In5P2AsNSb (space group Cm)
functional: hybrid DFT (HSE06)
near-Fermi-level density of states (DOS, window half-width ≈ 0.4 eV): 0.039 states/eV per atom